Calculated properties

At the DFT (PBE) level, cubic SrTiO3 (Pm-3m) shows a polycrystalline P-wave velocity of 7.970 km/s, a transverse sound velocity vt of the polycrystalline aggregate of 4.677 km/s and a ΘD (elastic) of 669.5 K. Measurements on it find a longitudinal speed of sound of 8.029 km/s (perovskite, 298 K, Hill average of single-crystal elastic constants, ultrasonic pulse), a transverse speed of sound of 4.778 km/s (perovskite, cubic, 298 K, Hill average of single-crystal constants, ultrasonic pulse) and a Debye temperature of 490 K. At the DFT (PBEsol) level, CoNiAl2 (P4/mmm) shows a polycrystalline P-wave velocity of 6.651 km/s, a transverse sound velocity vt of the polycrystalline aggregate of 3.411 km/s and a ΘD (elastic) of 503.5 K.